We ran evGW@r2SCAN on KNaTl₂I₄ (potassium sodium thallium iodide) (space group No. 10) (+1.5% uniaxial strain parallel to [100]) and found that its theoretical smallest direct gap is 4.833 eV.
When Mg₄ZnCdAs₄ (magnesium zinc cadmium arsenide) (space group No. 8) is calculated with PBEsol, the density is 4.674 g/cm³, the mean distance to the nearest neighbour is 2.614 Å, the lattice constant a is 15.36 Å, the lattice constant b is 4.007 Å, the lattice constant c is 6.636 Å and the β of the conventional cell is 90.65 °.
When HgGa₄Sb₄Te (space group No. 160) (+1% uniaxial strain parallel to [11-20]) is calculated with r²SCAN, the energy relative to the unstrained cell is 0.689 meV/atom and the uniaxial stress, positive in tension is 0.728 GPa.
When the Sr-Mg-Rh compound SrMg₂Rh (space group No. 160) is calculated with SevenNet-l3i5 (machine-learned potential), the volume is 26.7 Å³ per atom.
When Rb₂KTlCl₄ (rubidium potassium thallium chloride) (space group No. 10) is calculated with PBEsol, the shear modulus (Hill average) is 8.61 GPa, the Young's modulus (Hill average) is 22.37 GPa, the Poisson's ratio (Hill average) is 0.300, the longitudinal speed of sound in a polycrystal is 2.933 km/s and the transverse speed of sound in a polycrystal is 1.569 km/s.
We ran HSE12 on Rb2AlH5 (space group P4/mmm) (on the lattice of Cs2AlH5) and found that its lowest optical phonon at the zone centre (negative if imaginary) is -48.38 cm⁻¹.
When RbCs2P (space group Fm-3m) is calculated with LDA, the theoretical band gap is 0.79 eV.
We ran HSE06+BSE on NaClF (space group No. 139) and found that its binding energy of the lowest direct exciton is 3.034 eV.
We ran r²SCAN on CaCu₂Si₂N (space group No. 69) and found that its volume is 14.7 Å³ per atom.
We ran PBEsol on Hf₂PbGeO₈ (space group No. 35) (remark: doubtful) and found that its mean electronic relative permittivity is 5.527, its mean lattice thermal conductivity at 300 K is 9.342 W/(m K), its mean lattice thermal conductivity at 300 K with a single isotope of each element is 9.377 W/(m K) and its long-wavelength refractive index (mean over directions) is 2.351.
When LiSiNO (space group No. 59) (cell parameters taken from LiTiNO) is calculated with r²SCAN (remark: without LO-TO splitting), the highest zone-center phonon frequency is 752 cm⁻¹.
We ran PBEsol on the Zr-Ni-Cu-Al compound ZrNiCuAl (space group No. 186) and found that its resistivity at 300 K is 40.0 μΩ cm.
When La₅YSc₂O₁₂ (lanthanum yttrium scandium oxide) (space group No. 1) is calculated with PBEsol, the mean electron effective mass is 0.67 electron masses.
When the Nb-Mo compound Nb₄Mo (space group No. 87) is calculated with HSE06 (remark: doubtful: it includes the strain energy of another functional's geometry), the formation energy is -0.06 eV per atom.
When In4GaP3As2 (space group R3m) (+3% uniaxial strain along [11-20], other dimensions held) is calculated with MACE-MPA-0 (machine-learned potential), the lowest optical phonon at the zone centre (negative if imaginary) is 34.63 cm⁻¹.
We ran r²SCAN on KLi4NBr2 (space group R-3m) and found that its formation energy is -1.15 eV per atom.
We ran PBEsol on TeS (space group P1) (-3% biaxial strain in the (001) plane) and found that its theoretical smallest direct gap is 0.409 eV.
We ran HSE06 on CaPt₃B (calcium platinum boride) (space group No. 99) and found that its density of states within about 0.2 eV of the Fermi level is 0.274 states/eV per atom.
We ran r²SCAN on Ba6BiSb2Br3 (space group C2/m) and found that its mean distance from Sb to its 6 nearest neighbours is 3.426 Å and its mean distance from Bi to its 6 nearest neighbours is 3.460 Å.
When Na₂BeS₂ (sodium beryllium sulfide) (space group No. 72) is calculated with r²SCAN, the lattice constant a is 5.967 Å, the lattice constant b is 11.17 Å, the lattice constant c is 5.499 Å, the density is 2.159 g/cm³, the mean distance to the nearest neighbour is 2.405 Å and the mean distance from Na to its 10 nearest neighbours is 3.016 Å.
When Sr2GaAl (space group R3m) is calculated with r2SCAN+D3(BJ), the formation energy is -0.37 eV per atom.
When Cd₃Hg₅S₆Se₂ (space group No. 156) is calculated with MACE-MPA-0 (machine-learned potential), the shear modulus (Hill average) is 13.92 GPa, the Young's modulus (Hill average) is 37.92 GPa, the elastic constant C11 is 65.16 GPa, the elastic constant C12 is 39.63 GPa, the elastic constant C13 is 31.24 GPa and the elastic constant C33 is 78.20 GPa.
When LuAlSi2 (space group P-3m1) is calculated with PBEsol, the formation energy is -0.41 eV per atom.
When Sn₂SeS₃ (space group No. 166) ((0001) in-plane biaxial strain of +2.4%) is calculated with r²SCAN, the volume is 25.5 Å³ per atom.
When the Zr-Au-Zn compound Zr₃AuZn₂ (space group No. 123) is calculated with PBEsol, the formation energy is -0.36 eV per atom.
We ran optB88-vdW on Sn3S3Se2Te (space group R3) and found that its volume is 26.6 Å³ per atom.
When In₅GaAsPSb₄ (space group No. 8) (+0.5% uniaxial strain parallel to [100]) is calculated with PBEsol, the energy relative to the unstrained cell is 0.113 meV/atom and the uniaxial stress, positive in tension is 0.236 GPa.
We ran SevenNet-0 (machine-learned potential) on BaCaAs₂ (barium calcium arsenide) (space group No. 187) and found that its elastic constant C44 is 18.20 GPa, its Poisson's ratio (Hill average) is 0.305, its longitudinal speed of sound in a polycrystal is 3.738 km/s, its transverse speed of sound in a polycrystal is 1.980 km/s and its elastic Debye temperature is 207.8 K.
When LaCoNiP₂ (lanthanum cobalt nickel phosphide) (space group No. 119) (+2% equibiaxial strain in (001), other strain components zero) is calculated with LDA, the net magnetic moment is 0.12 μB per atom.
When HfZr₃Ti₂N₆ (hafnium zirconium titanium nitride) (space group No. 164) is calculated with r2SCAN+SOC, the formation energy is -1.90 eV per atom.
When HfPdGa2 (space group P4/mmm) is calculated with SevenNet-0 (machine-learned potential), the shear modulus (Hill average) is 33.98 GPa, the Young's modulus (Hill average) is 93.41 GPa, the elastic constant C11 is 146.8 GPa, the elastic constant C12 is 106.0 GPa, the elastic constant C13 is 111.0 GPa and the elastic constant C33 is 170.8 GPa.
We ran MACE-MPA-0 (machine-learned potential) on the Ti-V-Mo compound Ti₂VMo₂ (space group No. 166) (remark: without LO-TO splitting) and found that its highest zone-center phonon frequency is 247 cm⁻¹.